DFT results

With PBE0-D3(BJ), we obtain for the gas-phase reaction B(OiPr)3 → B(OH)(OiPr)2 + propene (remark: not checked against measurements) a one-step activation enthalpy at 298 K of 253.2 kJ mol⁻¹ and an entropy of activation at 298 K and 1 bar (one step) of 14 J/(mol K).
With ωB97M-V//PBE0-D3(BJ), we obtain for the gas-phase reaction SnMe(NMe2)3 + NH3 → SnMe(NH2)(NMe2)2 + HNMe2 (remark: not checked against measurements; the barrier from the reactants' complex may be much higher) a single-step enthalpy barrier at 298 K from separated reactants of 46.6 kJ mol⁻¹, a Gibbs free energy of activation at 298 K and 1 bar (one step, relative to separated reactants) of 95 kJ mol⁻¹, a Gibbs free energy of activation at 500 K and 1 bar (one step, relative to separated reactants) of 127 kJ mol⁻¹ and a Gibbs free energy of activation at 700 K and 1 bar (one step, relative to separated reactants) of 158 kJ mol⁻¹.
Calculations on the gas-phase protolysis ZrF4 + N2H4 → Zr(NH2NH)F3 + HF with CCSD(T)//ωB97X-D3(BJ) (remark: the same calculation in ωB97M-V missed its lab check on activation energies; the saddle lies below the separated products; its basis overbinds saddles with such heavy atoms, so the barrier is probably too low) yield an enthalpy of the singlet transition state relative to the separated reactants at 298 K of 26.9 kJ mol⁻¹.
Calculations on the gas-phase oxygen atom transfer reaction MoO2F2 + CO → MoOF2 + CO2 with CCSD(T)//ωB97X-D3(BJ) (remark: the same calculation in ωB97M-V missed its lab check on activation energies; its basis overbinds saddles with such heavy atoms, so the barrier is probably too low) yield an enthalpy of the singlet transition state relative to the separated reactants at 298 K of 129.2 kJ mol⁻¹.
With CCSD(T)//PBE0-D3(BJ), we obtain for the gas-phase reaction Hf(nPr)(OMe)3 → HfH(OMe)3 + propene (remark: not checked against measurements) a one-step activation enthalpy at 298 K of 142.4 kJ mol⁻¹.
With CCSD(T)//PBE0-D3(BJ), we obtain for the gas-phase reaction TaF5 + H2O → TaF4(OH) + HF (remark: not checked against measurements; the saddle lies below the separated products; the barrier from the reactants' complex may be much higher) a single-step enthalpy barrier at 298 K from separated reactants of 1.9 kJ mol⁻¹.
With CCSD(T)//PBE0-D3(BJ), we obtain for the gas-phase reaction SiH2(NMe2)2 → SiH3(NMe2) + MeN=CH2 (remark: not checked against measurements) a one-step activation enthalpy at 298 K of 295.7 kJ mol⁻¹.
Calculations on the gas-phase abstraction Ru(C2H5)Cp(CO)2 + H → Ru(CH3CH)Cp(CO)2 + H2 with r²SCAN-D4//ωB97X-D3(BJ) (remark: the same calculation in ωB97M-V missed its lab check on activation energies) yield an activation enthalpy ΔH‡ at 298 K for the doublet pathway from isolated reactants of -14.6 kJ mol⁻¹.
Calculations on the gas-phase reaction Ru(tmm)(CO)2 + SiH3NHSiH3 → RuH(N(SiH3)2)(tmm)(CO)2 (second reactant: a molecular model of an imide bridge; surface modeled: silicon nitride; tmm: trimethylenemethane) with PW6B95-D3(BJ)//ωB97X-D3(BJ) (remark: not checked against measurements; the saddle lies below the product) yield an enthalpy of the singlet transition state relative to the separated reactants at 298 K of 73.0 kJ mol⁻¹.
Calculations on TaBr5 + SiCl4 → TaBr4Cl + SiBrCl3 (gas-phase ligand exchange) with PBE0-D3(BJ)//ωB97X-D3(BJ) (remark: not checked against measurements) yield an enthalpy of the singlet transition state relative to the separated reactants at 298 K of 83.4 kJ mol⁻¹.
With RPBE//PBE0-D3(BJ), we obtain for the gas-phase reaction SiCl3OCH(CH2N(CH3)2)(CH3) → CH3N(CH3)CH2C(CH3)O + SiHCl3 (remark: the same calculation in ωB97M-V missed its lab check on main-group barriers) a ΔH‡(298 K), single step of 237.5 kJ mol⁻¹.
With PBE0-D3(BJ), we obtain for the gas-phase reaction AuMe3(PMe3) + HF → AuMe2F(PMe3) + CH4 (remark: not checked against measurements; the barrier from the reactants' complex may be much higher) a single-step enthalpy barrier at 298 K from separated reactants of 57.4 kJ mol⁻¹ and an activation entropy ΔS‡ at 298 K and 1 bar, elementary step, referenced to the isolated reactants of -140 J/(mol K).
Calculations on the gas-phase reaction HfCl4 + SiH(OSiH3)3 → HfHCl3 + SiCl(OSiH3)3 (second reactant: a molecular model of a hydride; surface modeled: silica) with PW6B95-D3(BJ)//ωB97X-D3(BJ) (remark: not checked against measurements; the saddle lies below the separated products; another of the model's groups binds in the highest saddle, which may lie too low) yield an enthalpy of the singlet transition state relative to the separated reactants at 298 K of 46.5 kJ mol⁻¹.
With PBE0-D3(BJ), we obtain for the gas-phase reaction Si(NHMe)(NMe2)3 → SiH(NMe2)3 + HN=CH2 (remark: not checked against measurements) a one-step activation enthalpy at 298 K of 320.7 kJ mol⁻¹ and an entropy of activation at 298 K and 1 bar (one step) of -25 J/(mol K).
Calculations on the gas-phase reaction HF + Si(NH2)(OSiH3)3 → NH3 + SiF(OSiH3)3 (second reactant: a molecular model of an amino group on oxide; surface modeled: silicon oxynitride) with ωB97M-V//ωB97X-D3(BJ) (remark: not checked against measurements) yield an enthalpy of the singlet transition state relative to the separated reactants at 298 K of 4.6 kJ mol⁻¹.
Calculations on the gas-phase reaction AlH2I → AlI + H2 with rev-vdW-DF2//PBE0-D3(BJ) (remark: the same calculation in ωB97M-V missed its lab check on main-group barriers) yield a ΔH‡(298 K), single step of 260.9 kJ mol⁻¹.
With PBE0-D3(BJ)//ωB97X-D3(BJ), we obtain for the gas-phase oxidative addition of Si2H6 to Ir(acac)(CO)2 to give Ir(SiH3)2(acac)(CO)2 (acac: acetylacetonate) (remark: the same calculation in ωB97M-V missed its lab check on activation energies) an enthalpy of the singlet transition state relative to the separated reactants at 298 K of 69.2 kJ mol⁻¹.
With ωB97M-V//PBE0-D3(BJ), we obtain for the gas-phase reaction AlH2(SMe) → AlH + MeSH (remark: not checked against measurements; the program warned about an electronic state) a one-step activation enthalpy at 298 K of 268.9 kJ mol⁻¹, an activation Gibbs energy ΔG‡ at 298 K and 1 bar for a single step of 268 kJ mol⁻¹, an activation Gibbs energy ΔG‡ at 500 K and 1 bar for a single step of 267 kJ mol⁻¹ and an activation Gibbs energy ΔG‡ at 700 K and 1 bar for a single step of 266 kJ mol⁻¹.
Calculations on the gas-phase reaction MoOF4 + Si(OH)3(Si(OH)3) → MoO(Si(OH)3)F3 + SiF(OH)3 (second reactant: a molecular model of an oxygen vacancy, which is an Si-Si bond; surface modeled: silica) with r²SCAN-D4//ωB97X-D3(BJ) (ωB97X-V for some structures) (remark: not checked against measurements; another of the model's groups binds in the highest saddle, which may lie too low) yield an enthalpy of the singlet transition state relative to the separated reactants at 298 K of 51.2 kJ mol⁻¹.
With ωB97M(2)//PBE0-D3(BJ), we obtain for the gas-phase reaction Ta(NtBu)(NEt2)3 + H2O → Ta(NtBu)(NEt2)2(OH) + HNEt2 (remark: not checked against measurements; the reactants first form a complex; the barrier from the reactants' complex may be much higher) a single-step enthalpy barrier at 298 K from separated reactants of -7.6 kJ mol⁻¹.
Calculations on SiH3N(CH3)2 + BCl3 → SiH2ClN(CH3)2 + BHCl2 (gas-phase ligand exchange) with PW6B95-D3(BJ)//ωB97X-D3(BJ) (remark: not checked against measurements) yield an enthalpy of the singlet transition state relative to the separated reactants at 298 K of 34.1 kJ mol⁻¹.
With PBE0-D3(BJ)//ωB97M-V, we obtain for the gas-phase reaction RhCl(PF3)2 + H2 → RhH(PF3)2 + HCl (remark: not checked against measurements; the saddle lies below the separated products; oxidative addition wasn't searched) a single-step enthalpy barrier at 298 K from separated reactants of 9.6 kJ mol⁻¹.
Calculations on the gas-phase reaction Al(N(CH3)2)2(iPr-amd) → Al(CH3CH(CH3)NC(CH2)NCH(CH3)CH3)(N(CH3)2) + HN(CH3)2 (iPr-amd: N,N'-diisopropylacetamidinate) with ωB97M(2)//PBE0-D3(BJ) (remark: the same calculation in ωB97M-V missed its lab check on main-group barriers; the saddle lies below the separated products) yield a ΔH‡(298 K), single step of 170.8 kJ mol⁻¹.
Calculations on the gas-phase reaction WBr5 + SiH4 → WHBr4 + SiH3Br with CCSD(T)//PBE0-D3(BJ) (remark: not checked against measurements; spin-orbit coupling is treated only roughly) yield a single-step enthalpy barrier at 298 K from separated reactants of 57.9 kJ mol⁻¹.
With ωB97M-V//PBE0-D3(BJ), we obtain for the gas-phase reaction Ir(hfac)(cod) + H2 → IrH(cod) + Hhfac (cod: 1,5-cyclooctadiene, hfac: hexafluoroacetylacetonato) (remark: not checked against measurements; the saddle lies below the separated products; oxidative addition wasn't searched) a single-step enthalpy barrier at 298 K from separated reactants of 105.1 kJ mol⁻¹, a Gibbs free energy of activation at 298 K and 1 bar (one step, relative to separated reactants) of 137 kJ mol⁻¹, a Gibbs free energy of activation at 500 K and 1 bar (one step, relative to separated reactants) of 160 kJ mol⁻¹ and a Gibbs free energy of activation at 700 K and 1 bar (one step, relative to separated reactants) of 185 kJ mol⁻¹.
Calculations on the gas-phase reaction Al(CH3CH(CH3)O)(N(CH3)2)2 → Al(CH3CH(CH2)O)(N(CH3)2) + HN(CH3)2 with rev-vdW-DF2//PBE0-D3(BJ) (remark: the same calculation in ωB97M-V missed its lab check on main-group barriers; the saddle lies below the separated products) yield a ΔH‡(298 K), single step of 142.0 kJ mol⁻¹.
With CCSD(T)//ωB97X-D3(BJ), we obtain for the gas-phase reaction between TaF5 and CH3 yielding TaF4 and CH3F by abstraction (remark: the same calculation in ωB97M-V missed its lab check on activation energies; strong spin-orbit coupling is left out; its basis overbinds saddles with such heavy atoms, so the barrier is probably too low) an activation enthalpy ΔH‡ at 298 K for the doublet pathway from isolated reactants of 168.3 kJ mol⁻¹.
With PBE0-D3(BJ), we obtain for the gas-phase reaction Mo(NtBu)2(NMe2)2 + NH3 → Mo(NtBu)2(NH2)(NMe2) + HNMe2 (remark: not checked against measurements; the barrier from the reactants' complex may be much higher) a single-step enthalpy barrier at 298 K from separated reactants of 40.3 kJ mol⁻¹ and an activation entropy ΔS‡ at 298 K and 1 bar, elementary step, referenced to the isolated reactants of -162 J/(mol K).
With CCSD(T)//PBE0-D3(BJ), we obtain for the gas-phase reaction Si(iPr)Cl3 → SiHCl3 + propene (remark: not checked against measurements) a one-step activation enthalpy at 298 K of 348.7 kJ mol⁻¹.
Calculations on the gas-phase reaction Ru(C2H5)Cp(CO) + Si(NH2)4 → RuH(NHSi(NH2)3)(C2H5)Cp(CO) (second reactant: a molecular model of an amino group; surface modeled: silicon nitride) with PW6B95-D3(BJ)//ωB97X-D3(BJ) (remark: not checked against measurements) yield an enthalpy of the singlet transition state relative to the separated reactants at 298 K of 90.1 kJ mol⁻¹.
With r²SCAN-D4//PBE0-D3(BJ), we obtain for the gas-phase reaction Sc(OEt)3 + H2O → Sc(OH)(OEt)2 + EtOH (remark: not checked against measurements; the saddle lies below the separated products; the reactants first form a complex; the barrier from the reactants' complex may be much higher) a single-step enthalpy barrier at 298 K from separated reactants of -77.8 kJ mol⁻¹.
Calculations on the gas-phase reaction In(iPr-amd) + H2O → In(OH) + HiPr-amd (iPr-amd: N,N'-diisopropylacetamidinato) with PBE0-D3(BJ) (remark: not checked against measurements; the saddle lies below the separated products; the reactants first form a complex; the barrier from the reactants' complex may be much higher) yield a single-step enthalpy barrier at 298 K from separated reactants of -27.3 kJ mol⁻¹ and an activation entropy ΔS‡ at 298 K and 1 bar, elementary step, referenced to the isolated reactants of -170 J/(mol K).